{"compound": "RuCo5", "space_group": "P2/m", "system": "(001) surface, 18.6 Å film", "method": "DFT (r2SCAN)", "remark": "doubtful: it includes the strain energy of another functional's geometry", "γ_surf [J/m2]": 2.49}
{"compound": "Ga2AlN3", "space_group": "P3m1", "system": "(11-20) surface, 9.5 Å film", "method": "RPBE", "remark": "doubtful: it includes the strain energy of another functional's geometry", "γ_surf [J/m2]": 1.67}
{"compound": "Co2AlSi2", "space_group": "P-3m1", "system": "(0001) surface, 9.3 Å film", "method": "DFT-PBE", "γ_surf [J/m2]": 1.60}
{"compound": "trigonal tellurium (0001)", "system": "6.0 Å thick", "method": "DFT-PBEsol", "γ_surf [J/m2]": 0.23}
{"compound": "1T-palladium ditelluride (10-10)", "system": "7.0 Å thick", "method": "MACE-MPA-0 (machine-learned potential)", "γ_surf [J/m2]": 0.24}
{"compound": "monoclinic AlCrB3 (010)", "space_group": "Cm", "system": "8.8 Å thick", "method": "DFT (LDA)", "remark": "doubtful: it includes the strain energy of another functional's geometry", "γ_surf [J/m2]": 2.87}
{"compound": "hexagonal Sc2CO (11-20)", "space_group": "P-6m2", "system": "3.8 Å thick", "method": "DFT-PBEsol", "γ_surf [J/m2]": 1.29}
{"compound": "orthorhombic PdPtFe2 (110)", "space_group": "Pmmm", "system": "4.3 Å thick", "method": "DFT-PBEsol", "γ_surf [J/m2]": 2.01}
{"compound": "tetragonal VTiN2 (110)", "space_group": "P4/mmm", "system": "8.3 Å thick", "method": "DFT (LDA)", "remark": "doubtful: it includes the strain energy of another functional's geometry", "γ_surf [J/m2]": 1.63}
{"compound": "trigonal Zr3CN2 (10-10)", "space_group": "P-3m1", "system": "5.6 Å thick", "method": "PET-MAD-S 1.6 (machine-learned potential)", "γ_surf [J/m2]": 2.85}
{"compound": "trigonal Zn2SeTe (11-20)", "space_group": "P3m1", "system": "4.1 Å thick", "method": "DFT-PBEsol", "γ_surf [J/m2]": 0.26}
{"compound": "rhombohedral ZnHgTe2 (11-20)", "space_group": "R3m", "system": "8.9 Å thick", "method": "DFT-PBEsol", "γ_surf [J/m2]": 0.21}
{"compound": "CdTaVO6", "space_group": "Cm", "system": "(010) surface, 3.7 Å film", "method": "DFT-PBE", "remark": "doubtful: it includes the strain energy of another functional's geometry", "γ_surf [J/m2]": 0.58}
{"compound": "tetragonal niobium phosphide (NbP)", "space_group": "I4_1md", "system": "(110) slab, 10.6 Å thick", "method": "DFT-PBE", "γ_surf [J/m2]": 2.17}
{"compound": "monoclinic AuCoAs2S2 (100)", "space_group": "P2_1", "system": "5.9 Å thick", "method": "MACE-MPA-0 (machine-learned potential)", "γ_surf [J/m2]": 0.56}
{"compound": "rutile vanadium dioxide (100)", "system": "9.1 Å thick", "method": "DFT (r2SCAN)", "remark": "doubtful: it includes the strain energy of another functional's geometry", "γ_surf [J/m2]": 0.74}